Simulation summary

| formula | symmetry | functional | result |
|---|---|---|---|
| orthorhombic TaTiW | #74 | r2SCAN | volume 17 Å³ per atom |
| tetragonal CaGaSiZn2 | #107 | HSE06 | computed band gap 0.0 eV |